* amorphous In-Zn oxide (In:Zn = 1:3), H atom (of a hydroxyl; nearest O at 0.988 and 1.76 Å; its O has Zn at 2.04 Å (which has 5 O), Zn at 2.10 Å (4 O), Zn at 2.15 Å (4 O), In at 2.63 Å (4 O)) at interstitial H (charge -1; as a hydroxyl; nearest metals Zn at 2.3 Å, Zn at 2.4 Å, Zn at 2.5 Å, Zn at 2.5 Å and Zn at 2.5 Å): LAK on r2SCAN geometries (remark: such values missed their lab check, which had only other elements; a learned potential made the glass; it may ionize in a larger cell; metals trap two of the electrons, and in HSE06 such forms are almost never as stable as charge +1) NQCC C_Q for ²H 0.231 MHz, quadrupolar asymmetry 0.04
* amorphous In-Ga-Zn oxide (In:Ga:Zn = 5:1:3), H atom (neighbours Zn at 1.62 Å (which has 3 O), In at 2.00 Å (5 O), In at 2.44 Å (5 O); nearest O at 2.58 and 2.67 Å) at an O vacancy holding one H (charge +1; as H on metal; the missing O was bonded to 3 In and 1 Zn; nearest metals Zn at 1.9 Å, In at 2.1 Å, In at 2.2 Å, In at 2.8 Å and Zn at 3.0 Å): LAK on r2SCAN geometries (remark: such values missed their lab check, which had only other elements; a learned potential made the glass) NQCC C_Q for ²H 0.054 MHz, quadrupolar asymmetry 0.47